First-principles data

compound; functional; remark; valence band maximum relative to the vacuum level [eV]; conduction band minimum relative to the vacuum level [eV]
monolayer 1T-ZrS2; HSE06+D3(BJ)//r2SCAN+rVV10; a thin slab's edges, which may be those of its other face; -7.11; -5.08